Calculated properties

formula; space group; case; expt.; functional; remark; result
Al2AsGaSb2; Imm2; -; -; r²SCAN; -; E_form -0.32 eV atom⁻¹
B2 CoAl; Pm-3m; (110) surface, 12.0 Å film; -; GGA-PBE; doubtful: it includes the strain energy of another functional's geometry; surface energy γ 2.11 J m⁻²
AlAs2In2P; P3m1; -; -; GGA-PBE; -; "a-axis lattice constant 4.206 Å; unit-cell edge length c 10.31 Å"
Al2Ni intermetallic; P-3m1; (11-20) slab, 8.3 Å film; -; GGA-PBEsol; -; calculated bandgap energy 0.00 eV
akimotoite (magnesium metasilicate); R-3; (11-20) slab, 9.4 Å film; bulk MgSiO3 (enstatite, Pbca): band gap = 8.8 eV (300 K, normal-incidence specular reflectance); optB88-vdW; -; calculated bandgap energy 3.76 eV
NiAs-type palladium monoantimonide; -; (10-10) slab, 10.6 Å film; -; LDA; -; "average nearest-neighbour interatomic distance 2.665 Å; film thickness measured between the outermost atomic centers 8.997 Å; min. internuclear distance 2.649 Å"
AlAsBiGa; R3m; V_Ga^0, 28-atom cell; -; r²SCAN; -; N(E) within ~0.4 eV of E_F 0.256 states/eV per atom
lithium bismuthate; R-3c; (11-20) slab, 5.5 Å film; -; GGA-PBE; -; surface energy γ 0.89 J m⁻²
δ-tungsten mononitride; P-6m2; (11-20) slab, 7.1 Å film; -; GGA-PBEsol; -; N(E) within ~0.2 eV of E_F 0.604 states/eV per atom
AlGaNP; R3m; (11-20) slab, 7.1 Å film; -; GGA-PBE; -; calculated bandgap energy 0.97 eV
HfV3 intermetallic; Cmmm; (1 0 0) slab, 9.2 Å film; -; GGA-PBEsol; -; N(E) within ~0.2 eV of E_F 1.262 states/eV per atom
WMoGe2Si2; Amm2; -; -; r²SCAN; -; N(E) within ~0.4 eV of E_F 0.146 states/eV per atom
ordered Mg0.5Cd0.5ZnGeO4; Imm2; -; -; MACE-MPA-0 (machine-learned potential); -; bulk modulus 142 GPa
Au3Al2GaTe6; Cm; -; -; GGA-PBE; -; volume per atom 32.8 Å³/atom
iron dichloride; P42/mnm; (1 0 0) slab, 8.9 Å film; -; GGA-PBE; not the ground state; "spin polarisation in the vicinity of the Fermi level -100 %; maximum atom-resolved spin moment 3.456 Bohr magnetons"
calcium gallium carbide CaGa2C2; P2/m; (1 1 0) slab, 10.2 Å film; -; GGA-PBEsol; doubtful: it includes the strain energy of another functional's geometry; surface energy γ 0.18 J m⁻²